With PET-MAD-S 1.6 (machine-learned potential), we obtain for tetragonal Zn₂V₃ in I4/mmm (ε_[110] = +1%, uniaxial) a strain energy of -0.274 meV per atom and a σ_uniaxial (tensile > 0) of -0.704 GPa.
With HSE06, we obtain for tetragonal Al₂Ru in I4/mmm ((100) plane strained biaxially by +1.5%) a strain energy of 6.493 meV per atom and a ⟨σ∥⟩ (tension positive) of 5.211 GPa.
With PET-MAD-S 1.6 (machine-learned potential), we obtain for Ni2In in Pnma (+1.5% uniaxial strain along [001]) a strain energy of 1.405 meV per atom and a σ_uniaxial (tensile > 0) of 2.172 GPa.
With PBEsol, we obtain for CdZnO2 in P3m1 (-0.5% uniaxial strain along [1-100]) a strain energy of 0.098 meV per atom and a σ_uniaxial (tensile > 0) of -0.365 GPa.